Calculated properties

| Formula | Symmetry | Case | Functional | Remark | Result |
|---|---|---|---|---|---|
| a Ga vacancy near the interface of Al2O3 on As-terminated In0.5Ga0.5As(001) | - | 5.4 Å into the In0.5Ga0.5As from interface 2, the lower As-terminated (001) face of In0.5Ga0.5As against Al2O3, at a site bonded to 4 As | DFT-HSE06 | one site in one model; one charge is only metastable; the defect moves or rebonds away from this site; includes a wider rearrangement of the stack; not converged with the cell's size; this method missed its lab check; includes rebonding | mass-weighted displacement ΔQ between the charge states (+1/0) 43.7 amu^½ Å |
| bare InAs(110) surface | - | etch step *InBr2 + Br2(g) → *InBr2-Br + Br (on 1 As), where Br is shared with In (Br2 splitting its Br-Br bond; once the site has reacted with 2 Br2), 1.57 nm^2 surface supercell | HSE06-D3(BJ)//r2SCAN+rVV10 | not checked against measurements; a higher saddle may lie on the way; a lower path may exist; the saddle covers only a later part of the step; the saddle covers only part of the step; the saddle may be that of another motion | reverse barrier (from an intermediate) 1.93 eV |
| thermal ALD of Mo2N on Mo/N-terminated β-Mo2N(001) from Mo(N(CH3)2)4, then NH3, then H2 | - | doses: 10 Pa for 2 s then 100 Pa for 10 s then 100 Pa for 10 s, with 5 s purges | a mean-field microkinetic model on optB88-vdW//rev-vdW-DF2 (worse than guessing on published processes) | this model missed its lab check; the model lacks some of a nitride's states, so a lack of growth may be false; the model has no sink for the precursor's carbon, so any that stays limits growth; saturation is unsure, as dense layers rebuild the surface; no growth of Mo2N, with solid C favoured; that may be false, as this functional puts deposition too far uphill | net Mo growth per cycle (100 °C) 0.00 atoms/nm²; net N growth per cycle (100 °C) 0.00 atoms/nm² |
| all-amorphous Al2O3-on-SiO2 stack | - | Al atom (bonded to 4 O at 1.68 to 1.82 Å; 2.3 Å from the defect's centre; 1.1 Å into the amorphous Al2O3 from the interface) at an O vacancy with added H (charge +3; 0.6 Å into the amorphous Al2O3 from the interface) in a stack | HSE06 ΔSCF | atoms' shifts narrowly missed their lab check; one small model of the interface; includes a wider rearrangement of the stack; atoms move off their sites; the passivant doesn't stay bonded at the defect; the frozen core made Al's shifts 12% off in test molecules | core-level Al 2p binding-energy shift (relative to the same atom without the defect) 2.09 eV |
| low quartz (SiO2) | - | Cu_i-Hf_Si associate, charge +2, spin 1/2, about C1 symmetry, nucleus: O with 1 Si at 1.67 Å, 1 Cu at 1.89 Å and 1 Hf at 2.02 Å, 1.89 Å from the atom with the most spin | DFT-HSE06 | - | isotropic ¹⁷O hyperfine coupling a -29.7 MHz; axial ¹⁷O hyperfine coupling b (A∥ = a + 2b) -12.3 MHz; quadrupole coupling eQVzz/h of ¹⁷O 4.40 MHz; field-gradient asymmetry η 0.38; net spin on the atom (in its Voronoi cell) 0.065 electrons; net s spin on the atom (in its PAW sphere) 0.004 electrons |
| 4H-SiC (P63mc) with V on 2.78% of the C sites (1.3×10²¹ cm⁻³) | - | periodic array of neutral dopants, site beside 4 Si (hexagonal), at the undoped r2SCAN lattice, site symmetry m, no spin-orbit coupling | TASK on r2SCAN geometries | not checked against measurements; another form is close in energy, and other methods may prefer it | calculated mean energy of the third-lowest minority-spin impurity band in the gap (above the valence band edge) 1.99 eV; calculated bottom of the third-lowest minority-spin impurity band in the gap (above the valence band edge) 1.91 eV; calculated top of the third-lowest minority-spin impurity band in the gap (above the valence band edge) 2.04 eV; filling of the third-lowest minority-spin impurity band in the gap 100 %; share on V of the third-lowest minority-spin impurity band in the gap 59 %; share on V's neighbors of the third-lowest minority-spin impurity band in the gap 14 % |
| self-trapped holes (a peroxide at charge +2) in amorphous In-Ga-Zn oxide (In:Ga:Zn = 2:1:2) | - | charge +2, as a peroxide ion, with O bonded to In at 2.17 Å, Ga at 2.23 Å, In at 2.37 Å, and O bonded to Zn at 1.97 Å, Zn at 2.08 Å | DFT-r2SCAN | a learned potential made the glass; the holes would rather be in the valence band | O-O bond length 1.482 Å; highest harmonic wavenumber of the defect's atoms, with the host held 864 cm-1; mean Bader charge of that O -0.71 e |
| reaction CO* → C* + O* on Al/Co-terminated CoAl(110) precovered with 6.6 O per nm² | - | cell cross-section 0.91 nm^2 | optB88-vdW//rev-vdW-DF2 | the same calculation in rev-vdW-DF2 missed its lab check on clean surfaces' barriers | reverse activation barrier from the separately adsorbed products 1.61 eV; energy of the transition state less that on the clean surface, both relative to the gas -0.39 eV |
| wurtzite AlN | - | Ti_Al-Hf_Al associate, charge 0, spin 1, about C1 symmetry, nucleus: Hf with 4 N at 2.02 to 2.09 Å, part of the defect, 2.91 Å from the atom with the most spin | PBEsol on HSE06 geometries | hardly checked against measurements for such a metal; the isotropic part lacks core polarization | isotropic ¹⁷⁷Hf hyperfine coupling a 18.1 MHz; axial ¹⁷⁷Hf hyperfine coupling b (A∥ = a + 2b) 10.4 MHz |
| OH/H-terminated Si0.5Ge0.5(100) (OH on Si and H on Ge in each dimer, alternating sides of the row) | - | etch step (*Ge)2(*GeH)Si(OH) + HF(g) + H2O(g) → (*Ge)2SiF(OH) + *GeH2 + H2O(g) (HF breaking the Si-Ge dimer bond, with H2O as the proton's relay), 1.22 nm² slab cell, reaction at the Si with starting bonds of 1.66 Å to O and 2.39, 2.39 and 2.46 Å to Ge, of which the 2.46 Å one is cleaved | r2SCAN+rVV10 | one random arrangement of the alloy | length of the new Si-F bond in the product 1.60 Å; length of the new Ge-H bond in the product 1.52 Å |
| alpha-Al2O3 | - | Au_Al, charge 0, spin 1, about C3 symmetry, nucleus: O with 3 Al at 1.82 to 1.95 Å and 1 Au at 2.06 Å, 2.06 Å from the atom with the most spin, mean of 3 alike | DFT-HSE06 | - | principal ¹⁷O hyperfine value (smallest in size) -19.3 MHz; principal ¹⁷O hyperfine value (middle in size) -19.4 MHz; principal ¹⁷O hyperfine value (largest in size) -62.7 MHz; core-polarization part of the isotropic ¹⁷O hyperfine coupling 11.4 MHz |
| bixbyite In2O3 | Ia-3 | Zn_In-Mg_In associate, charge -1, spin 1/2, on the In site with 6 O at a mean 2.18 Å and the In site with 6 O at a mean 2.19 Å, about C1 symmetry, nucleus: Mg with 6 O at 2.10 to 2.18 Å, part of the defect, 2.18 Å from the atom with the most spin | DFT-HSE06 | this charge is never the stable one; the isotropic part lacks core polarization | isotropic ²⁵Mg hyperfine coupling a 2.04 MHz; axial ²⁵Mg hyperfine coupling b (A∥ = a + 2b) -0.25 MHz |
| bare (0001) face of beta-Si3N4 | - | C atom (in C4F5; bonded to 2 F and 2 C) of reacted octafluorocyclobutane (split into C4F5 (on N and Si) and 3 × F (on Si)), adsorbate coverage of 0.67 per nm² | r2SCAN ΔSCF on r2SCAN+rVV10 geometries | not checked against measurements; the surface is metastable, as it has a lower form; other products may be lower | initial-state part of the C 1s shift (relative to C bonded to 2 F and 2 C in gaseous C4F8) 0.54 eV |
| HfB2 | P6/mmm | O at a vacancy trap on the Hf sublattice, oxygen with 1 B in its first coordination shell | r2SCAN+rVV10 on rescaled r2SCAN geometries | not checked against measurements | binding energy of interstitial O to the vacancy (positive if they attract, without zero-point energy) 1.78 eV; binding energy of interstitial O to the vacancy (positive if they attract, with zero-point energy from r2SCAN) 1.82 eV |
| the gas-phase protolysis Al(C2H5)3 + CH3CH2OH → Al(CH3CH2O)(C2H5)2 + C2H6 | - | - | ωB97M-V//ωB97X-D3(BJ) | - | Eckart tunneling factor at the highest transition state (100 °C) 1; Eckart tunneling factor at the highest transition state (200 °C) 1; Eckart tunneling factor at the highest transition state (300 °C) 1; Eckart tunneling factor at the highest transition state (400 °C) 1 |
| the second transition state in the aqueous cleavage of the Ge-Ge bond of GeH(GeH3)2-GeH3 (a cluster model of germanium) by OH⁻ with N(CH3)4⁺ | - | 3 further explicit waters, etchant at 1 mol/L, its parts already together, direct path with no adduct; at this point: H transfer | ωB97M-V/SMD//B3LYP-D4 | - | intrinsic atomic orbital charge on the central Ge 0.56 e; intrinsic atomic orbital charge on the leaving Ge -0.06 e |
| InGaZnO4 | - | O PKA, layered, Ga/Zn-ordered structure, axes b < a < c, bonded to 2 Ga and 2 Zn, 182-atom cell at 0 K, kicked about 3° off [-100], 58° from pointing at a bonded neighbour, on a line that passes 0.5 Å from the Ga atom 3.9 Å ahead, one trajectory after a recoil of 24.8 eV | r2SCAN molecular dynamics | may be off, as a trajectory didn't conserve energy well | potential energy over the perfect crystal's (at 2.6 fs) 1.23 eV; potential energy over the perfect crystal's (at 3.91 fs) 2.21 eV; potential energy over the perfect crystal's (at 5.92 fs) 3.48 eV; potential energy over the perfect crystal's (at 8.7 fs) 4.58 eV; potential energy over the perfect crystal's (at 12.31 fs) 6.65 eV; potential energy over the perfect crystal's (at 18.63 fs) 17.70 eV |
| reaction H2O2* → 2 OH* on Rh(111) precovered with 1.3 hfac per nm² | - | 1.57 nm² cell, hfac: hexafluoroacetylacetonate | r2SCAN+rVV10//rev-vdW-DF2 | the same calculation in rev-vdW-DF2 missed its lab check on clean surfaces' barriers; the saddle is mainly another motion than the bond's breaking; the slab's lower magnetic state isn't used; the clean surface's value is doubtful; the clean surface's cell may differ in width | energy of the transition state less that on the clean surface, both relative to the gas -0.45 eV |
| cubic Y2O3 | Ia-3 | Cu_Y, Y sublattice position coordinated by 6 O atoms, mean separation 2.28 Å, total spin magnetization 1 μB (charge state +1), 2 μB (charge state 0), metastable state of the +1 defect | HISS | may be a broken-symmetry spin state; the host also self-traps holes; such barriers missed their lab check, and real ones can be far lower | classical capture barrier from the configuration-coordinate curves (hole capture at charge 0) 0.00 eV; Marcus capture barrier (hole capture at charge 0) 0.00 eV |
| amorphous In-Ga-Zn oxide (In:Ga:Zn = 1:2:1) | - | O atom (bonded to 2 In, 1 Ga and 1 Zn; to 2 In and 2 Ga without the defect; 2.30 Å from the defect) at an O vacancy holding one H (charge +1; as H on metal; the missing O was bonded to 1 In and 2 Zn; nearest metals Zn at 1.9 Å, In at 1.9 Å, Zn at 1.9 Å, Ga at 3.5 Å and Ga at 3.7 Å) | LAK on r2SCAN geometries | such values missed their lab check; a learned potential made the glass; includes a lasting rearrangement of the glass | quadrupole coupling C_Q of ¹⁷O 3.96 MHz |
| bilayer of GaSe-type Ga2SSe (Se-Ga-Ga-S from the bottom) on GaS sliding from AbbA BaaB to AbbA CbbC stacking | - | stacking written from the bottom layer up, anion sites capitalized, lattice mismatch fully accommodated by strain | r2SCAN+rVV10 | not checked against measurements | lattice constant 3.618 Å; biaxial strain of the GaS layer 1.18 %; biaxial strain of the GaSe-type Ga2SSe (Se-Ga-Ga-S from the bottom) layer -1.25 %; magnitude of the electrostatic potential step across a lone GaSe-type Ga2SSe layer on this lattice 0.214 V; change in the electrostatic potential step (vacuum above minus below) -2.2 mV; switchable 2D polarization (half the magnitude of the change in the vertical dipole per area) 0.010 pC/m |
| Pt(111) (clean surface) | - | F atom (bonded to Pt of the surface; F-surface Pt 1.95 Å) of reacted ClF3 (split into ClF (on Pt) and 2 × F (on Pt)), adsorbate coverage of 0.94 per nm² | r2SCAN ΔSCF on r2SCAN+rVV10 geometries | not checked against measurements; other products may be lower | core-level F 1s binding-energy shift (relative to F bonded to Cl in gaseous ClF3, a mean over 3 such atoms, after adding the adsorbate-free surface's work function) -6.02 eV; initial-state part of the F 1s shift (relative to F bonded to Cl in gaseous ClF3, a mean over 3 such atoms, after adding the adsorbate-free surface's work function) -2.52 eV; final-state (screening) part of the F 1s shift (relative to F bonded to Cl in gaseous ClF3, a mean over 3 such atoms, after adding the adsorbate-free surface's work function) -3.50 eV |
| W(110) (clean surface) | - | C atom (bonded to H and 2 C, and to 3 W of the surface) of intact adsorbed ZrCp(NMe2)3, adsorbate coverage of 0.88 per nm² | PBEsol ΔSCF on r2SCAN+rVV10 geometries | its lab check passed, but had no case like this; partly dissociated, with a bond stretched by over 18% | core-level C 1s binding energy (from the Fermi level, calibrated to one measured line) 284.84 eV |
| alpha-quartz GeO2 | - | In_i, in the lowest-lying minimum on its diffusion path | DFT-HSE06 | a rival form or path lies close; not checked against measurements | relaxation volume (charge +3, Fermi level at the valence band top) 0.2 Å³; relaxation volume (charge +3, Fermi level at the conduction band bottom) 27.2 Å³ |